Calculated properties

Compound  Symmetry  Case  Theory  Remark  Result
HfO$_{2}$  #29  complex of a titanium substitutional on hafnium and a strontium substitutional on hafnium  DFT-HSE06  the host may rearrange around Sr_Hf–Ti_Hf(+1); the host may rearrange around Sr_Hf–Ti_Hf(0)  donor level (+/0) above E$_{v}$ 0.65 eV; donor level (+/0) below E$_{c}$ 5.44 eV
B$_{4}$Mg  #62  diffusion of interstitial magnesium, path: the easiest  HSE06 on a learned potential's paths  -  E$_{m}$ 0.28 eV
FMg$_{2}$N  #141  fluorine-on-nitrogen antisite defect  r²SCAN with HSE06 band edges  further charges may be stable  transition level (2+/0) above E$_{v}$ 2.94 eV; transition level (2+/0) below E$_{c}$ 0.67 eV
Er$_{3}$K$_{4}$O$_{8}$Sc  #166  chromium substitutional on scandium  DFT-HSE06  4f levels left out  double donor level (2+/+) above E$_{v}$ 0.49 eV; double donor level (2+/+) below E$_{c}$ 5.01 eV; donor level (+/0) above E$_{v}$ 1.36 eV; donor level (+/0) below E$_{c}$ 4.14 eV; acceptor level (0/-) above E$_{v}$ 4.17 eV; acceptor level (0/-) below E$_{c}$ 1.33 eV
tetragonal double perovskite GaO$_{6}$SbSr$_{2}$ (100)  -  2 O termination above Sr$_{2}$GaSbO$_{2}$  DFT-r2SCAN  -  surface energy per unit area 1.42 J m-2
spinel Er$_{2}$MgSe$_{4}$  -  lithium substitutional on magnesium  DFT-HSE06  further charges may be stable; 4f levels left out  acceptor level (0/-) above E$_{v}$ 0.09 eV; acceptor level (0/-) below E$_{c}$ 2.10 eV
Ge2TeSe  R3m  Ga on Ge's site, site 3a at 0 0 0.17, in the growth that favours it most  r²SCAN+rVV10 with HSE06 band edges  -  defect formation enthalpy with the Fermi energy at midgap 0.59 eV
Pt2Al3  P-3m1  (10-10) surface, ending in half a plane of Al over PtAl  DFT-r2SCAN  -  isotropic surface stress f (tensile positive) 0.7 N/m
BeH$_{4}$NO$_{4}$P (010)  #33  H termination above O, H and N, from the bulk band edges  DFT-HSE06  -  E$_{vac}$ − E$_{CBM}$ 0.44 eV
As$_{2}$PtSi$_{3}$  #1  silicon vacancy defect, position 1a, x/a = 0.19, y/b = 0.75, z/c = 0.84  r²SCAN with HSE06 band edges  further charges may be stable  double acceptor level (-/2-) above E$_{v}$ 0.62 eV; double acceptor level (-/2-) below E$_{c}$ 0.15 eV
delta-Al$_{3}$Pd$_{2}$ (10$\bar{1}$0)  #164  half a layer of Al termination above PdAl  DFT-r2SCAN  -  outward shift δz of outer Al atoms with respect to mid-slab -0.09 Å
HfO$_{4}$Si  #141  complex of a silicon-on-hafnium antisite defect and a boron substitutional on silicon  DFT-r2SCAN  -  pairing energy for B$_{Si}$[0] + Si$_{Hf}$[0] -> (B$_{Si}$-Si$_{Hf}$)[0] (positive means attraction) 1.26 eV; pairing energy for B$_{Si}$[-] + Si$_{Hf}$[0] -> (B$_{Si}$-Si$_{Hf}$)[-] (positive means attraction) 1.04 eV; pairing energy for B$_{Si}$[-] + Si$_{Hf}$[-] -> (B$_{Si}$-Si$_{Hf}$)[2-] (positive means attraction) 0.41 eV; pairing energy for B$_{Si}$[-] + Si$_{Hf}$[2-] -> (B$_{Si}$-Si$_{Hf}$)[3-] (positive means attraction) -0.33 eV